{"compound": "aqueous cleavage of the Si-Si bond of SiF₂-Si on an edge of a ten-atom silicon cage capped with H, as on a (100) face (a cluster model of silicon), by HF with H₃O⁺", "system": "associative alternative to the most favorable pathway found, 1 M etchant as a preformed complex, 3 added explicit waters", "method": "ωB97M-V/C-PCM//B3LYP-D4", "remark": "this method missed its lab check", "Gibbs free energy barrier at 25 °C (largest rise from the reactants or any preceding minimum) [kJ/mol]": 121.9}
{"compound": "cyclo-CH(SiI₃)CHCHCHCH adsorbed on the Co/Si-terminated CoSi₂(110) surface", "method": "detailed balance with unit sticking on r2SCAN+rVV10//rev-vdW-DF2", "remark": "the same calculation in rev-vdW-DF2 missed its lab check on binding energies", "log10(k_d/s⁻¹) for desorption at 200 °C": -0.4, "log10(k_d/s⁻¹) for desorption at 300 °C": 3.2, "log10(k_d/s⁻¹) for desorption at 400 °C": 5.8}
{"compound": "Al(CH3)2Cl adsorbed on Al-terminated Al3Ti(110) precovered with 8.6 Br per nm²", "system": "1.4 nm² cell", "method": "r2SCAN+rVV10//rev-vdW-DF2", "remark": "the same calculation in rev-vdW-DF2 missed its lab check on clean surfaces; the surface itself rearranges; the layer rearranges into a lower form than its reference; an adsorbate has partly split; an adsorbed state may be short-lived; may include a further rebuilding of the surface; it binds differently on the clean surface", "adsorption energy relative to that on the clean surface (positive = destabilized) [eV]": 0.80}
{"compound": "the reaction IrCp(CO)2* → Ir(cyclo[CCHCHCHCH])(CO)2* + H* on Ir(111) precovered with 1.9 (Cp) per nm²", "system": "1.61 nm² cell", "method": "rev-vdW-DF2", "remark": "this method missed its lab check on clean surfaces' barriers; an adsorbate's ring lies on the surface, and has nearly left its metal; the layer has a lower arrangement that the search missed", "reaction barrier measured from the adsorbed reactant [eV]": 0.58}
{"compound": "wurtzite GaN", "system": "Fe-O pair (FeGa–ON), charge 0, spin 2, about Cs symmetry, nucleus: Ga with 4 N at 1.92 to 1.96 Å, 3.12 Å from the atom with the most spin, mean of 2 alike", "method": "DD-PBE0 on HSE06 geometries", "nuclear quadrupole coupling constant (NQCC) of gallium-69 [MHz]": -5.59, "Voronoi spin population of the atom [electrons]": 0.008}
{"compound": "amorphous InZnO_x (In/Zn = 1/5)", "system": "Zn atom (bonded to 3 O; to 4 O without the defect; 1.93 Å from the defect) at an O vacancy (charge 0; the missing O was bonded to 4 Zn; nearest metals Zn at 1.7 Å, Zn at 1.8 Å, Zn at 1.9 Å, Zn at 2.1 Å and Zn at 3.2 Å)", "method": "HSE06 on r2SCAN geometries", "remark": "such values missed their lab check; a learned potential made the glass; it may ionize in a larger cell", "⁶⁷Zn quadrupole coupling constant (C_Q) [MHz]": 24.5}
{"compound": "an SnS-type monolayer of Sn2STe (Sn and S above, Sn and Te below)", "system": "in a form with no polar shift, on the polar form's lattice", "method": "LDA", "remark": "not checked against measurements; the gap closes away from the polar form, so it's sensitive to the k-mesh", "relative energy (polar phase set to zero) [meV per 4-atom cell]": 90.98}
{"compound": "reaction AlCpI* → AlI* + (Cp)* on Al-terminated Ni2Al3(10-11)", "method": "harmonic transition-state theory on r2SCAN+rVV10//rev-vdW-DF2", "remark": "the same calculation in rev-vdW-DF2 missed its lab check on barriers; the barrier may be far too high, as the top wasn't joined to the reactant; no saddle, as the path falls straight to the products", "log10 of the forward rate constant in s⁻¹ at 200 °C": 9.8, "log10 of the forward rate constant in s⁻¹ at 300 °C": 10.3, "log10 of the forward rate constant in s⁻¹ at 400 °C": 10.8, "log10(k_rev/s⁻¹) at 300 °C, per site at unit coverages": 6.1}
{"compound": "pristine Al(100) after an uptake of 0.8 Cl atoms nm⁻²", "system": "recoil ejection of Cl from the surface, 3.972 eV primary knock-on atom Cl in the topmost position, 2 Cl–Al bonds to the slab, directed along the normal toward vacuum, 1.27 nm² cell, 0 K, one simulation", "method": "r2SCAN molecular dynamics", "remark": "the fragment may still share charge with the slab where its flight was stopped", "Cl height change z(12.98 fs) − z(0) [Å]": 0.59, "Cl height change z(23.96 fs) − z(0) [Å]": 1.03, "Cl height change z(39.03 fs) − z(0) [Å]": 1.56, "Cl height change z(53.56 fs) − z(0) [Å]": 2.01, "Cl height change z(73.72 fs) − z(0) [Å]": 2.54, "Cl height change z(96.52 fs) − z(0) [Å]": 3.07}
{"compound": "PtCl₂(CO)₂ adsorbed on silicon-terminated PtSi(011) (lattice axes b < a < c) with a precoverage of 5.7 I per nm²", "system": "slab area 1.58 × 10⁻¹⁴ cm² per cell", "method": "optB88-vdW//rev-vdW-DF2", "remark": "the same calculation in rev-vdW-DF2 missed its lab check on clean surfaces; the surface itself rearranges; it may split as it lands", "E_ad (negative = bound) [eV]": -0.70}
{"compound": "bare (-111) surface of monoclinic ZrO₂", "system": "etch step ClF3(g) → ClF2 (on 1 O) + F (on 1 Zr) (ClF3 breaking its Cl-F bond), simulation box with 1.33 nm² in-plane area", "method": "rev-vdW-DF2//r2SCAN+rVV10", "remark": "not checked against measurements; a barrierless path may exist; other bonds change too", "activation energy relative to the start of the reaction path [eV]": 0.00, "saddle-point energy relative to the separated-reactant asymptote [eV]": -1.40, "reverse activation barrier [eV]": 0.13, "overall forward barrier (maximum energy rise between any two states in reaction order) [eV]": 0.00}
{"compound": "TiSi₂O₆ with an amorphous structure", "system": "one H2O molecule, at one cell's bottleneck, in a ring of 5 Ti, 7 Si and 12 O atoms, centred 1.82 Å from the nearest atom of the undisturbed glass, closest contact H to O 2.02 Å, at the transition state", "method": "r2SCAN+rVV10", "remark": "a learned potential made the glass; one of the path's saddles is unconfirmed, so the barrier may be too low; a lower path may be missing", "net Bader charge on the molecule [e]": 0.02, "maximum intramolecular bond length d_max [Å]": 0.973, "maximum host-atom displacement [Å]": 0.71, "glass strain energy [eV]": 0.76}